DFT results

When MoO(OH)* dissociation to MoO2* + H* at the (110) surface of molybdenum is calculated with harmonic transition-state theory on RPBE//rev-vdW-DF2, the log10(k_f/s⁻¹) at 200 °C is 7.6, the log10(k_f/s⁻¹) at 300 °C is 8.5, the log10(k_f/s⁻¹) at 400 °C is 9.2 and the log10 of the reverse rate constant in s⁻¹ at 300 °C, per site at unit coverages is 1.2.
When loss of a C atom from CCC* to the Ru(0001) surface, leaving C2* + C* is calculated with harmonic transition-state theory on rev-vdW-DF2 (remark: this method missed its lab check on barriers; only an estimate, as no saddle converged), the log10(k_f/s⁻¹) at 200 °C is -1.1, the log10(k_f/s⁻¹) at 300 °C is 1.4, the log10(k_f/s⁻¹) at 400 °C is 3.1 and the log10 of the reverse rate constant in s⁻¹ at 300 °C, per site at unit coverages is -1.0.